Computed values

BaGa4O7 [Pmn21] was studied in hybrid DFT (HSE06), where its calculated energy gap equals 4.55 eV.
NbSnPtTe6 [R3] (-1% biaxial strain parallel to (0001)) was studied in HISS, where its calculated energy gap equals 0.00 eV.
Within hybrid DFT (HSE06), Pd3Cu7 [C2/m] (+1.2% uniaxial strain parallel to [001]) is found to have a calculated energy gap of 0.00 eV.
BaMgSeSO8 [R3] (at 10 GPa) was studied in DD-RSH-CAM, where its calculated energy gap equals 9.41 eV.
Pt3Si [C2/m] (+0.75% biaxial strain parallel to (001)) was studied in HSEsol, where its calculated energy gap equals 0.00 eV.
Within DFT (r2SCAN), Rh3Ni [P6_3/mmc] is found to have a calculated energy gap of 0.00 eV.
In2AsPO6 [R3m] was studied in DFT (PBEsol), where its calculated energy gap equals 2.13 eV.
BeZnSeTe [P222_1] was studied in HISS, where its calculated energy gap equals 2.75 eV.
FeCuGe [Cmcm] was studied in GAM, where its calculated energy gap equals 0.00 eV.
Within PBE0, Zn2In2As2SeS [Pm] (+2.25% shear strain between [100] and [010]) is found to have a calculated energy gap of 1.52 eV.
Within HSE06+D3(BJ), C9H14I6N2O4 [P2_1] is found to have a calculated energy gap of 3.14 eV.
Within hybrid DFT (HSE06), W2MoSiC4 [P3m1] (P3m1 order with 20% unlike pairs) is found to have a calculated energy gap of 0.00 eV.
Within hybrid DFT (HSE06), LiNbRuSi [F-43m] is found to have a calculated energy gap of 0.86 eV.
Within OFR2, SrPbMo2O8 [I-4] (-1.6% uniaxial strain along [001]) is found to have a calculated energy gap of 2.88 eV.
Within hybrid DFT (HSE06), Cr3MnSe8 [R-3m] (under biaxial strain of -4.5% in the (0001) plane, other dimensions fixed) is found to have a calculated energy gap of 0.00 eV.
YZnAl [P6_3/mmc] was studied in N12-SX, where its calculated energy gap equals 0.00 eV.
Within hybrid DFT (HSE06), Sn4SiC3 [R3m] is found to have a calculated energy gap of 0.00 eV.
CO2 [Pbcn] (at 6 GPa) was studied in HSE06+D3(BJ), where its calculated energy gap equals 8.79 eV.
MnAlB [C2/m] (+2.4% biaxial strain parallel to (001)) was studied in hybrid DFT (HSE06), where its calculated energy gap equals 0.70 eV.
Fr2AsOF5 [I4mm] was studied in HISS, where its calculated energy gap equals 6.11 eV.
Within DFT (r2SCAN), Mn2CuIn3 [P4/mmm] is found to have a calculated energy gap of 0.00 eV.
SrCaFeH6 [F-43m] was studied in PBEsol+DMFT, where its calculated energy gap equals 1.45 eV.
Within hybrid DFT (HSE06), SiMnSe4 [C2/m] (under biaxial strain of +1% in the (100) plane, other dimensions fixed) is found to have a calculated energy gap of 0.00 eV.
Within HSE06+D3, C12H10Cl2HgN2O4 [P-1] (under biaxial strain of -4.5% in the (001) plane, other dimensions fixed) is found to have a calculated energy gap of 3.48 eV.